Task: estimate the RPBE result for Cs2LiScBr6 (space group Fm-3m) (compare: structure).
Answer: volume in RPBE 36.48 Å³ per atom and formation energy in RPBE -1.726 eV per atom

Q: What does r²SCAN give for Mn5Rh7Te2 (space group R-3m)?
A: The energy of formation is -0.39 eV/atom.

Task: estimate the the learned potential PET-OMat, at its own relaxed structure and not DFT's result for HoMg3Cu2Ag2 (space group Pn-3m).
Answer: volume, as a learned potential alone relaxes it 18.95 Å³ per atom, formation energy, as a learned potential alone relaxes it -0.093 eV per atom and energy above rivals, as a learned potential alone relaxes it 148 meV per atom

Q: What does r²SCAN give for BaSrGaTaO6 (space group F-43m)?
A: The calculated band gap is 4.48 eV.

Q: What does r2SCAN+rVV10 give for LiClO4 (space group R-3)?
A: The calculated least direct gap is 6.98 eV.

Q: What does r²SCAN give for KTlCuFeS3 (space group P2/c)?
A: The energy of formation is -0.65 eV/atom.

Q: What does PBE give for K2MnF6 (space group P63mc)?
A: The energy of formation is -2.71 eV/atom.

Task: estimate the r²SCAN result for CeFe8Si4 (space group I4/mmm).
Answer: largest atomic moment 2.69 μB, magnetisation 1.27 T and size of the spin polarisation at Fermi level 54 %

Task: estimate the HSE06 result for RbAcS2 (space group P63/mmc).
Answer: static permittivity 11.0

Task: estimate the r²SCAN result for CdIn2SeS3 (space group Imm2).
Answer: net moment 0.00 μB/atom

Task: estimate the r²SCAN result for BaTi2SnO6 (space group P4mm).
Answer: volume 13.3 Å³/atom

Q: What does DD-r2SCANH with spin-orbit coupling give for SrZnAsF (space group P4/nmm)?
A: The calculated band gap is 1.74 eV.

Task: estimate the G0W0 with the Bethe-Salpeter equation (from r2SCAN) result for MgAl2H8 (space group P2) (remark: estimated for the indirect exciton, with the direct one at 5.25 eV).
Answer: calculated optical gap by G0W0 and the Bethe-Salpeter equation 4.93 eV

Q: What does r2SCAN+U give for Ba7Mo2Tc4O21 (space group R-3m)?
A: The net moment is 0.00 μB/atom.

Task: estimate the r²SCAN result for LiVO(PO4) (space group Pnma).
Answer: calculated least direct gap 1.27 eV

Task: estimate the DD-r2SCANH with spin-orbit coupling result for K2Cd(N3)4 (space group I-4).
Answer: excess of the least direct gap over the band gap by DD-r2SCANH 0.00 eV

Task: estimate the PBE result for κ-Fe3AlC (space group Pm-3m).
Answer: density 6.51 g/cm³, energy above competing phases -14 meV/atom, cohesive energy 5.37 eV/atom and states at Fermi level 0.92 per eV per atom

Q: What does PBE give for fluorite-type PbO2?
A: The energy of formation is -0.68 eV/atom.
Measurements on PbO2 (tetragonal, P42/mnm) find a formation enthalpy of -277.4 kJ/mol (298 K).

Task: estimate the PBE result for Li3Mn2GeP (space group P4mm).
Answer: density 3.77 g/cm³, energy above competing phases 143 meV/atom, cohesive energy 3.15 eV/atom and states at Fermi level 0.18 per eV per atom

Task: estimate the r2SCAN0 result for Cs2LiAl3F12 (space group R-3m).
Answer: energy of formation -3.78 eV/atom

Task: estimate the r2SCAN+rVV10 result for NiVCl6 (space group R-3).
Answer: density 3.34 g/cm³ and cohesive energy 3.47 eV/atom

Task: estimate the r²SCAN result for PtGaAl (space group P4/nmm).
Answer: volume 17.2 Å³/atom

Task: estimate the r2SCAN+rVV10 result for TlBSe3 (space group Cc).
Answer: energy of formation -0.29 eV/atom

Q: What does r2SCAN+U give for Cs5Co2F12 (space group Cmmm)?
A: The energy of formation is -2.63 eV/atom.